Calculated properties

Compound	Case	Functional	Bader charge of the reacting S atom at the transition state [e]
TiN(100) (clean surface)	reaction C6H13S* + H2 → HexSH + H* at a full inhibitor layer of hexanethiol (bound by HexSH → C6H13S* + ½ H2; 5.6 per nm²), in-plane cell area 1.78 nm²	r²SCAN+rVV10	-0.07